* Rh5Cu (P4/mmm), (101) surface, 7.8 Å film: PET-OMAD-S (machine-learned potential) surface energy 2.42 J/m²
* Nb2TaCN2 (P3m1), point defect O(C) (site 1 of 2), 1 in 8: DFT-r2SCAN substitution energy -2.37 eV
* NiPd2Co4 (R3m): DFT-r2SCAN computed band gap 0.00 eV
* Sr2Zn2GeSn (P-6m2): optB88-vdW density of states within about 0.4 eV of the Fermi level 0.312 states/eV per atom
* AlV2C(11-20) (R3m), 7.2 Å film: DFT-HSE06 (remark: doubtful: it includes the strain energy of another functional's geometry) surface energy 2.94 J/m²
* Pt2B (Fddd): DFT-HSE06 density of states within about 0.4 eV of the Fermi level 0.223 states/eV per atom
* Cs2RbScF6 (Fm-3m), (110) surface, 13.2 Å film: r²SCAN+SOC computed smallest direct gap 6.420 eV
* Cs2PoCl2Br4 (I4/mmm), point defect S(Br), 1 in 16: mTASK net spin moment of the cell 1.008 μB, largest spin moment on one atom 0.577 μB